Crystal; Case; Theory; Remark; Nuclear quadrupole coupling constant C_Q of ¹⁷O [MHz]
a-Ga-Zn-O (cation ratio Ga:Zn = 1:1); "O atom (bonded to 1 Ga and 3 Zn; 3.32 Å from the defect) at an O vacancy (charge 0; the missing O was bonded to 1 Ga and 2 Zn; nearest metals Zn at 1.4 Å, Ga at 1.7 Å, Zn at 1.9 Å, Ga at 3.1 Å and Ga at 3.4 Å)"; HSE06 on r2SCAN geometries; "such values missed their lab check; a learned potential made the glass; the sign means little, as η is near 1"; 2.35
amorphous Ga2O3; "O atom (bonded to 3 Ga; 2.77 Å from the defect) (the lower in coupling of 2 such) at interstitial H (charge -1; as H on metal; nearest metals Ga at 1.6 Å, Ga at 2.5 Å, Ga at 3.0 Å, Ga at 3.2 Å and Ga at 3.3 Å)"; HSE06 on r2SCAN geometries; "such values missed their lab check; a learned potential made the glass; usually not the lowest form at this charge; includes a lasting rearrangement of the glass"; 6.57